First-principles data

crystal  space group  case  theory  remark  result
bcc molybdenum  -  (001) facet, 7.8 Å film  WC  -  density of states within about 0.2 eV of the Fermi energy 1.391 states/eV per atom
NbMo  Cmmm  -  PBE  -  density of states within about 0.2 eV of the Fermi energy 0.633 states/eV per atom; average Fermi velocity 7.431 10⁵ m/s
TiHfCN  R3m  (11-20) facet, 9.4 Å film  vdW-DF-cx  -  density of states within about 0.2 eV of the Fermi energy 0.388 states/eV per atom
RuIr  P4/mmm  (110) surface, 7.7 Å film  PBEsol  -  density of states within about 0.2 eV of the Fermi energy 1.272 states/eV per atom
CdSiAs2  R3m  (11-20) surface, 6.2 Å film  LDA  -  density of states within about 0.2 eV of the Fermi energy 0.598 states/eV per atom
VSnS2Se2  Pm  atomically thin sheet, 1 layer  LDA  -  density of states within about 0.2 eV of the Fermi energy 0.477 states/eV per atom; spin polarisation near the Fermi level 36.18 %; maximum atom-resolved spin moment 0.772 Bohr magnetons
TaMoS4  C2/m  atomically thin sheet, 1 layer  PBE+D3(BJ)  -  density of states within about 0.2 eV of the Fermi energy 0.470 states/eV per atom
TlPb  R-3m  (11-20) facet, 8.6 Å film  LDA  -  density of states within about 0.2 eV of the Fermi energy 0.565 states/eV per atom
MnFeB8  P2/m  (110) surface, 5.0 Å film  r²SCAN  -  density of states within about 0.2 eV of the Fermi energy 0.142 states/eV per atom; spin polarisation near the Fermi level 3.29 %; maximum atom-resolved spin moment 0.880 Bohr magnetons
AuBiAsBr  R3m  -  PBE+D3(BJ)  -  density of states within about 0.2 eV of the Fermi energy 0.140 states/eV per atom
YLuAsBi  R3m  -  PBEsol  -  density of states within about 0.2 eV of the Fermi energy 0.190 states/eV per atom; average Fermi velocity 6.834 10⁵ m/s
hcp silver  -  (0001) facet, 4.7 Å film  PBE  -  density of states within about 0.2 eV of the Fermi energy 0.297 states/eV per atom
NiCu5  P2/m  (001) facet, 6.2 Å film  PBE  -  density of states within about 0.2 eV of the Fermi energy 0.527 states/eV per atom
Ca2PdCd  -  (010)-oriented slab, about 8 Å thick (on the ordered crystal's own axes)  PBEsol  -  density of states within about 0.2 eV of the Fermi energy 0.567 states/eV per atom
TiVSi2  Cmmm  (010) facet, 6.3 Å film  PBEsol  -  density of states within about 0.2 eV of the Fermi energy 0.987 states/eV per atom
B20 nickel monosilicide  P213  (001) facet, 4.5 Å film  PW91  doubtful: the average over energy may be far from the value at the Fermi level itself, and can even change the other way  density of states within about 0.2 eV of the Fermi energy 0.351 states/eV per atom
AuSn  -  (10-10) film, about 8 Å thick, with Ag for the outermost Sn  PBE  -  density of states within about 0.2 eV of the Fermi energy 0.411 states/eV per atom
Ti3Ta2NbC6  C2/m  (100) surface, 14.0 Å film  PBE  -  density of states within about 0.2 eV of the Fermi energy 0.365 states/eV per atom
aluminum  Fm-3m  (001) facet, 16.1 Å film  r²SCAN  doubtful  density of states within about 0.2 eV of the Fermi energy 0.429 states/eV per atom
IrNiSi2  Pmn21  (100) facet, 7.0 Å film  PBE  -  density of states within about 0.2 eV of the Fermi energy 0.515 states/eV per atom
SnCuO2  P4mm  atomically thin sheet, 4 layers  LDA  doubtful  density of states within about 0.2 eV of the Fermi energy 0.370 states/eV per atom
fluorite-type ScH2  Fm-3m  (110) surface, 10.0 Å film  LDA  -  density of states within about 0.2 eV of the Fermi energy 0.276 states/eV per atom
Si3C  R3m  -  LDA  -  density of states within about 0.2 eV of the Fermi energy 0.230 states/eV per atom; average Fermi velocity 8.204 10⁵ m/s
Hf2Au  -  (110)-oriented slab, about 9 Å thick  PBE  -  density of states within about 0.2 eV of the Fermi energy 1.329 states/eV per atom
ferrous chloride  P42/mnm  -  PBE  not the ground state; doubtful  density of states within about 0.2 eV of the Fermi energy 1.137 states/eV per atom
ThNi  -  (100)-oriented slab, about 14 Å thick, with Zr for the outermost Th  LDA  -  density of states within about 0.2 eV of the Fermi energy 1.053 states/eV per atom
Zr2InC MAX phase  -  -  r²SCAN+rVV10  -  density of states within about 0.2 eV of the Fermi energy 0.261 states/eV per atom
CrCS  Pmn21  (100) facet, 5.8 Å film  r²SCAN  doubtful: the cells may differ in a second way, such as a distortion that only some of them made, so their differences needn't come from the stated change  density of states within about 0.2 eV of the Fermi energy 0.276 states/eV per atom; spin polarisation near the Fermi level 5.25 %; maximum atom-resolved spin moment 2.158 Bohr magnetons
actinium dihydride  Fm-3m  (111) facet, 6.7 Å film  LDA  doubtful  density of states within about 0.2 eV of the Fermi energy 0.567 states/eV per atom
TiNbO4  I-4m2  (100) facet, 7.8 Å film  PBEsol  -  density of states within about 0.2 eV of the Fermi energy 0.184 states/eV per atom; maximum atom-resolved spin moment 0.000 Bohr magnetons
molybdenum monocarbide  P63/mmc  (10-10) facet, 10.0 Å film  PBEsol  -  density of states within about 0.2 eV of the Fermi energy 0.406 states/eV per atom
MgNi2AgGe2  Pmn21  (100) facet, 6.1 Å film  PBE  -  density of states within about 0.2 eV of the Fermi energy 0.543 states/eV per atom